Pb4SSe2Te (space group Fmmm) by HSE06 -> onset of strong absorption (10 per μm) 1.788 eV, reflectance at 589 nm 51.68 %, refractive index at 589 nm 5.780, refractive index at 193 nm 0.824, extinction coefficient at 193 nm 1.450
akimotoite (MgSiO3), +3% (11-20) biaxial strain by B3LYP -> onset of strong absorption (10 per μm) 8.644 eV, reflectance at 589 nm 6.154 %, refractive index at 589 nm 1.660, extinction coefficient at 589 nm 0.000, refractive index at 193 nm 1.783, extinction coefficient at 193 nm 0.000; vs lab value: unstrained MgSiO3 (phase not stated): refractive index 1.65 (at 589 nm)
CrRuP (space group Pnma) by rSCAN -> onset of strong absorption (10 per μm) 0.965 eV, reflectance at 589 nm 55.29 %, refractive index at 589 nm 4.810, extinction coefficient at 589 nm 3.046, refractive index at 193 nm 1.909, extinction coefficient at 193 nm 2.030
MgHg2S3 (space group Cm, no. 8), Imm2 ordering by HSE06 -> onset of strong absorption (10 per μm) 3.060 eV, reflectance at 589 nm 18.86 %, refractive index at 589 nm 2.504, extinction coefficient at 589 nm 0.255, refractive index at 193 nm 2.232, extinction coefficient at 193 nm 0.886
YScCu2Te4 (space group P2/m, no. 10) by r2SCAN -> onset of strong absorption (10 per μm) 1.476 eV, reflectance at 589 nm 38.47 %, refractive index at 589 nm 3.517, extinction coefficient at 589 nm 1.569, refractive index at 193 nm 1.808, extinction coefficient at 193 nm 1.928
KNaPo (space group P4/nmm, no. 129) by r2SCAN -> onset of strong absorption (10 per μm) 3.011 eV, reflectance at 589 nm 18.07 %, refractive index at 589 nm 2.465, extinction coefficient at 589 nm 0.171, refractive index at 193 nm 1.203, extinction coefficient at 193 nm 1.530
SrPbMgH6 (space group P3m1, no. 156) by optB86b-vdW -> onset of strong absorption (10 per μm) 2.874 eV, reflectance at 589 nm 26.66 %, refractive index at 589 nm 3.135, extinction coefficient at 589 nm 0.004, refractive index at 193 nm 1.509, extinction coefficient at 193 nm 1.703
GaAl4P4As (space group R3m, no. 160), under +3.6% shear between [0001] and [11-20] by HSE06 -> onset of strong absorption (10 per μm) 3.871 eV, reflectance at 589 nm 24.41 %, refractive index at 589 nm 2.953, extinction coefficient at 589 nm 0.000, refractive index at 193 nm 2.311, extinction coefficient at 193 nm 3.040
Bi2AlS4I (space group C2/m) by TM -> onset of strong absorption (10 per μm) 2.458 eV, reflectance at 589 nm 33.94 %, refractive index at 589 nm 3.785, extinction coefficient at 589 nm 0.145, refractive index at 193 nm 1.610, extinction coefficient at 193 nm 1.373
Zn6STe5 (space group P3m1) by HSE06 -> onset of strong absorption (10 per μm) 3.517 eV, reflectance at 589 nm 22.89 %, refractive index at 589 nm 2.833, extinction coefficient at 589 nm 0.051, refractive index at 193 nm 2.239, extinction coefficient at 193 nm 2.566
InAl2GaAs2Sb2 (space group Cm, no. 8) by SCAN+rVV10 -> onset of strong absorption (10 per μm) 2.079 eV, reflectance at 589 nm 37.95 %, refractive index at 589 nm 4.146, extinction coefficient at 589 nm 0.497, refractive index at 193 nm 1.046, extinction coefficient at 193 nm 2.462
Zn3Se2Te (space group I-4m2), +3% uniaxial strain along [100], other dimensions held by PBE0-1/3 -> onset of strong absorption (10 per μm) 4.167 eV, reflectance at 589 nm 18.11 %, refractive index at 589 nm 2.482, extinction coefficient at 589 nm 0.000, refractive index at 193 nm 3.074, extinction coefficient at 193 nm 1.212
BaCaAl4O8 (space group Pm, no. 6), -2.25% (100) biaxial strain by EV93 -> onset of strong absorption (10 per μm) 6.000 eV, reflectance at 589 nm 8.856 %, refractive index at 589 nm 1.847, extinction coefficient at 589 nm 0.000, refractive index at 193 nm 2.227, extinction coefficient at 193 nm 0.234
NpCl3 (space group P6_3/m, no. 176), +1.5% [0001] uniaxial strain, lateral dimensions fixed by PBEsol -> onset of strong absorption (10 per μm) 3.189 eV, reflectance at 589 nm 16.16 %, refractive index at 589 nm 2.344, extinction coefficient at 589 nm 0.018, refractive index at 193 nm 2.704, extinction coefficient at 193 nm 0.717
Ba3In2O6 (space group I4/mmm, no. 139) by PBEsol -> onset of strong absorption (10 per μm) 3.481 eV, reflectance at 589 nm 14.97 %, refractive index at 589 nm 2.235, extinction coefficient at 589 nm 0.219, refractive index at 193 nm 2.207, extinction coefficient at 193 nm 1.232
SrGe3Te4 (space group Pm, no. 6) by HSE06 -> onset of strong absorption (10 per μm) 1.369 eV, reflectance at 589 nm 46.65 %, refractive index at 589 nm 4.148, extinction coefficient at 589 nm 2.144, refractive index at 193 nm 1.352, extinction coefficient at 193 nm 2.117
KAlSiO4 (space group I-4, no. 82), -1.5% (001) biaxial strain by mBJ -> onset of strong absorption (10 per μm) 9.536 eV, reflectance at 589 nm 2.958 %, refractive index at 589 nm 1.415, extinction coefficient at 589 nm 0.000, refractive index at 193 nm 1.490, extinction coefficient at 193 nm 0.000; vs lab value: unstrained KAlSiO4 (kaliophilite): refractive index 1.532 (at 589 nm)
SrTiO3 (space group Imma, no. 74) by HSE06 -> onset of strong absorption (10 per μm) 4.008 eV, reflectance at 589 nm 15.65 %, refractive index at 589 nm 2.309, extinction coefficient at 589 nm 0.000, refractive index at 193 nm 1.951, extinction coefficient at 193 nm 1.447; vs lab value: SrTiO3 (cubic, Pm-3m): refractive index 2.4082 (at 589 nm)
AlB3N3P (space group P-6m2) by HSE06 -> onset of strong absorption (10 per μm) 3.307 eV, reflectance at 589 nm 18.89 %, refractive index at 589 nm 2.537, extinction coefficient at 589 nm 0.003, refractive index at 193 nm 2.251, extinction coefficient at 193 nm 1.004
BiF3 (space group P63/mmc), at 5 GPa by PBEsol -> onset of strong absorption (10 per μm) 5.380 eV, reflectance at 589 nm 12.21 %, refractive index at 589 nm 2.074, extinction coefficient at 589 nm 0.000, refractive index at 193 nm 2.629, extinction coefficient at 193 nm 1.216; vs lab value: BiF3 (phase not stated) at ambient pressure: refractive index 1.74 (at 589 nm)
perovskite CdTiO3 (space group Pnma, no. 62) by MVS -> onset of strong absorption (10 per μm) 3.034 eV, reflectance at 589 nm 20.53 %, refractive index at 589 nm 2.657, extinction coefficient at 589 nm 0.000, refractive index at 193 nm 1.855, extinction coefficient at 193 nm 1.129
Ag2CdSnTe4 (space group I-42m, no. 121), under uniaxial strain of +1% in the [001] direction by HSE06 -> onset of strong absorption (10 per μm) 1.461 eV, reflectance at 589 nm 28.17 %, refractive index at 589 nm 2.913, extinction coefficient at 589 nm 0.954, refractive index at 193 nm 1.633, extinction coefficient at 193 nm 2.020
CuNbO3 (space group P2_1/c, no. 14), +1.6% (100) biaxial strain by r2SCAN -> onset of strong absorption (10 per μm) 1.498 eV, refractive index at 589 nm 2.991, refractive index at 193 nm 2.015, extinction coefficient at 193 nm 1.458
Ba2La2O5 (space group P2_1/c, no. 14) by PBEsol0 -> onset of strong absorption (10 per μm) 6.326 eV, reflectance at 589 nm 10.86 %, refractive index at 589 nm 1.983, extinction coefficient at 589 nm 0.000, refractive index at 193 nm 2.712, extinction coefficient at 193 nm 0.196